Calculations on an extra Zn atom in amorphous Al3O3N (charge +1, mean over cells' lowest sites) with DFT (r2SCAN) (remark: this method missed its lab check; a learned potential made the glass) yield a distance from Zn to its nearest neighbor of 2.02 Å.

Calculations on a single Zn interstitial in silicon-rich amorphous SiN:H with 13% H content (charge 0, mean over cells' lowest sites) with DFT (r2SCAN) (remark: this method missed its lab check; the glass is a bond-switching model) yield a distance from Zn to its nearest neighbor of 1.50 Å.

Calculations on an interstitial Zn in organosilicate glass (SiCOH) with a methyl-to-Si ratio of 1 (charge +1, mean over cells' lowest sites) with DFT (r2SCAN) (remark: this method missed its lab check; the glass is a bond-switching model) yield a distance from Zn to its nearest neighbor of 2.14 Å.

With DFT (r2SCAN), we obtain for Zn on Al's site at the top of the slip by 1/6[11-2] on (111) in Al in Fm-3m a nearest-neighbour distance of Zn at the site closest to the fault plane of 2.773 Å, a distance between Zn and its closest neighboring atom, far from the fault of 2.818 Å and a relaxation volume far from the fault of -1.1 Å³.

With DFT (r2SCAN), we obtain for an extra Zn atom in organosilicate glass (SiCOH) with two methyl groups to three Si (charge +1, mean over cells' lowest sites) (remark: this method missed its lab check; the glass is a bond-switching model) a distance from Zn to its nearest neighbor of 2.16 Å.